LaCoAuGa2 (P4/nmm); HSEsol (remark: without LO-TO splitting); highest optical phonon frequency at Γ 253 cm-1
GaFe₆Ge (P4/mmm); rSCAN; density of states N(E) averaged over approximately EF ± 0.2 eV 0.439 states/eV per atom; DOS spin polarization near EF 12.33 %; highest spin moment of any atom 2.627 Bohr magnetons